We ran r²SCAN0 on Li6AsPO8 (space group Pm) (remark: doubtful: it includes the strain energy of another functional's geometry) and found that its energy of mixing from Li3PO4 and Li3AsO4 in the Pmn21 structure is 1.881 meV/atom.